Simulation summary

According to PBEsol on HSE06 geometries, the Ge-Zn pair (Ge_Si–Zn_Si) in c-Si (charge -1, spin 1/2, about Cs symmetry, nucleus: Si with 4 Si at 2.35 to 2.36 Å, 3.81 Å from the atom with the most spin) (remark: sensitive to the k-mesh) has a Voronoi spin population of the atom of 0.029 electrons. According to DD-PBE0 on HSE06 geometries, a Si-on-N antisite defect (Si_N) in β-Si3N4 (charge +2, spin 1/2, on the N site with 3 Si at a mean 1.73 Å, about C1 symmetry, nucleus: Si with 3 N at 1.69 to 1.72 Å and 1 Si at 2.21 Å, 2.21 Å from the atom with the most spin) has a Voronoi spin population of the atom of 0.029 electrons. At the PBEsol on HSE06 geometries level, a vacancy on the C sublattice (V_C) in 3C-SiC (F-43m) (3C polytype, charge +1, spin 1/2, about Cs symmetry, nucleus: Si with 3 C at 1.86 to 1.90 Å, 3.22 Å from the atom with the most spin, mean of 2 alike) (remark: not a gapped ground state in this method) shows a Voronoi spin population of the atom of 0.065 electrons. At the DFT-HSE06 level, Cu on Hf's site in monoclinic HfO2 (P21/c) (charge 0, spin 1/2, about C1 symmetry, nucleus: Cu with 4 O at 1.81 to 1.89 Å, part of the defect, 3.06 Å from the atom with the most spin) (remark: a lower, rearranged state exists) shows a Voronoi spin population of the atom of -0.002 electrons and a d-projected spin magnetization within the atom's PAW sphere of -0.001 electrons. At the DD-PBE0 on HSE06 geometries level, N on O's site next to N on O's site in alpha-quartz SiO2 (P3221) (charge +1, spin 1/2, about C1 symmetry, nucleus: Si with 3 O at 1.59 to 1.62 Å and 1 N at 1.87 Å, 1.87 Å from the atom with the most spin) shows a Voronoi spin population of the atom of 0.006 electrons.